- YCuGa3 [I4mm]: r2SCAN meta-GGA shortest Cu–Ga distance 2.33 Å, shortest Y–Ga distance 3.05 Å
- VSBr [P2_1/m, #11]: r²SCAN+rVV10 shortest V–S distance 2.28 Å, shortest V–Br distance 2.64 Å
- SrNiAl3 [Pnma]: r2SCAN meta-GGA shortest Ni–Al distance 2.36 Å, shortest Sr–Al distance 3.17 Å
- CaNi2O4 [Cmcm, #63]: r²SCAN+U shortest Ni–O distance 1.87 Å, shortest Ca–O distance 2.23 Å
- Pt2MnIn [Pmmn, #59]: r2SCAN meta-GGA shortest Pt–Mn distance 2.75 Å, shortest Pt–In distance 2.79 Å
- Li3LaY2Te6 [C2/m, #12]: r²SCAN+rVV10 shortest Li–Te distance 2.97 Å, shortest Y–Te distance 3.08 Å, shortest La–Te distance 3.19 Å
- TaV2Al4 [I4/mmm, #139]: r2SCAN meta-GGA NN V–V separation 2.55 Å, NN Al–Al separation 2.56 Å, shortest Ta–Al distance 2.76 Å
- Ca3Cu4Sb4 [P-3m1, #164]: r2SCAN meta-GGA shortest Cu–Sb distance 2.54 Å, shortest Ca–Sb distance 3.19 Å
- Pd5Cu4In [P4/mmm, #123]: r2SCAN meta-GGA shortest Pd–Cu distance 2.58 Å, shortest Pd–In distance 2.75 Å
- Ho4CoCd [F-43m, #216]: r2SCAN meta-GGA shortest Ho–Co distance 2.71 Å, NN Cd–Cd separation 3.00 Å, shortest Ho–Cd distance 3.20 Å
- CuMn5(PO4)6 [P1, #1]: r²SCAN+U shortest P–O distance 1.48 Å, shortest Mn–O distance 1.81 Å, shortest Cu–O distance 1.91 Å
- TiFeSb [F-43m, #216]: r2SCAN meta-GGA shortest Fe–Sb distance 2.60 Å, shortest Ti–Fe distance 2.60 Å